Simulation summary

## orthorhombic NiGe
DFT-PBEsol results
density: 8.32 g/cm³
energy above competing phases: -36 meV/atom
states at Fermi level: 0.29 per eV per atom

## Ba3Bi2Te2S4 (R-3m), (0001) surface
r2SCAN+rVV10 results
ionization energy: 6.13 eV